Simulation summary

[r2SCAN, from the optical spectrum] In4Sn (R-3m, No. 166), wavelength: 633, thickness: 10: ħω_p (Drude) = 8.93 eV
[r2SCAN+rVV10, from the optical spectrum] ZrSiI (P4/nmm, No. 129): ħω_p (Drude) = 3.20 eV
[r2SCAN+rVV10, from the optical spectrum] BaPtP (P-6m2): ħω_p (Drude) = 4.65 eV
[PBE, from the optical spectrum] InSbTe (P3m1), wavelength: 532, thickness: 10: ħω_p (Drude) = 7.41 eV